Calculated properties

the reactant complex of the gas-phase reaction HfCp2Cl2 + cyclo[OSiH2OSiH2] → Hf(OSiH2OSiH2Cl)Cp2Cl (singlet; second reactant: a molecular model of a siloxane ring of two Si; surface modeled: silica) was studied in PW6B95-D3(BJ)//ωB97X-D3(BJ) (remark: not checked against measurements), where its enthalpy at 298 K relative to the separated reactants equals -58.5 kJ/mol. the reactant complex of the gas-phase ligand exchange MoOCl4 + SiH3N(CH3)2 → MoO(N(CH3)2)Cl3 + SiH3Cl (singlet) was studied in r2SCAN-D4//ωB97X-D3(BJ) (remark: not checked against measurements), where its enthalpy at 298 K relative to the separated reactants equals -46.3 kJ/mol. Within ωB97M-V//ωB97X-D3(BJ), the reactant complex of the gas-phase abstraction Rh(acac)(cod) + OH → Rh(CH3C(O)CHC(CH2)O)(cod) + H2O (doublet; acac: acetylacetonate, cod: 1,5-cyclooctadiene) (remark: not checked against measurements) is found to have an enthalpy at 298 K relative to the separated reactants of -139.0 kJ/mol. the reactant complex of the gas-phase reaction MoF6 + Si(NH2)4 → Mo(NHSi(NH2)3)F5 + HF (singlet; second reactant: a molecular model of an amino group; surface modeled: silicon nitride) was studied in r2SCAN-D4//ωB97X-D3(BJ) (remark: not checked against measurements), where its enthalpy at 298 K relative to the separated reactants equals -61.4 kJ/mol. the Zn(C2H5)2···CH3CH(CH3)OH reactant complex on the gas-phase protonolysis pathway to Zn(CH3CH(CH3)O)(C2H5) + C2H6 (total electron spin 0) was studied in PW6B95-D3(BJ)//ωB97X-D3(BJ) (remark: not checked against measurements), where its enthalpy at 298 K relative to the separated reactants equals -28.9 kJ/mol. Within ωB97M-V//ωB97X-D3(BJ), the pre-reactive complex of the abstraction MoO2Br2 + CH3 → MoO2Br + CH3Br in the gas phase (spin multiplicity 2) (remark: not checked against measurements) is found to have an enthalpy at 298 K relative to the separated reactants of -7.0 kJ/mol. Within r2SCAN-D4//ωB97X-D3(BJ), the product complex of the gas-phase ligand exchange MoCl5 + AlI3 → MoCl4I + AlClI2 (doublet) (remark: not checked against measurements) is found to have an enthalpy at 298 K relative to the separated reactants of -111.4 kJ/mol. the reactant-side complex (gas-phase oxidative addition, Pt(CH3)2(CO) + HCl → PtH(CH3)2Cl(CO)) (total electron spin 0) was studied in PW6B95-D3(BJ)//ωB97X-D3(BJ) (remark: not checked against measurements), where its enthalpy at 298 K relative to the separated reactants equals -37.0 kJ/mol.